Q: What does DD-PBE0 on HSE06 geometries give for a nitrogen–zirconium defect pair (N_O–Zr_La) in hexagonal lanthana in P3̄m1 (charge +3, spin 1/2, on the O site with 4 La at a mean 2.39 Å, about C1 symmetry, nucleus: La with 7 O at 2.32 to 2.75 Å and 1 N at 3.26 Å, 3.26 Å from the atom with the most spin)?
A: The net spin on the atom (in its Voronoi cell) is 0.005 electrons.

Task: estimate the HSE result for substitutional beryllium on the silicon site in 4H-silicon carbide (4H polytype, charge -1, spin 1/2, on the hexagonal site of Si, about Cs symmetry, nucleus: Si with 4 C at 1.86 to 1.90 Å, 1.86 Å from the atom with the most spin).
Answer: net spin on the atom (in its Voronoi cell) 0.004 electrons, net s spin on the atom (in its PAW sphere) -0.003 electrons, net p spin on the atom (in its PAW sphere) -0.007 electrons and net d spin on the atom (in its PAW sphere) 0.009 electrons

Q: What does r²SCAN on HSE06 geometries give for a gallium–cobalt defect pair (Ga_Si–Coᵢ) in silicon (charge 0, spin 1, about C3v symmetry, nucleus: Si with 4 Si at 2.35 to 2.36 Å, 4.55 Å from the atom with the most spin, mean of 3 alike)?
A: The net spin on the atom (in its Voronoi cell) is 0.008 electrons.

Q: What does r²SCAN on HSE06 geometries give for a gallium–gallium defect pair (Ga_Si–Ga_Si) in zincblende Si₀.₅Ge₀.₅ (an ordered alloy, charge -1, spin 1/2, about C2v symmetry, nucleus: Si with 4 Ge at 2.40 Å, 6.05 Å from the atom with the most spin, mean of 2 alike) (remark: the cell is far too small for this state)?
A: The net spin on the atom (in its Voronoi cell) is 0.021 electrons.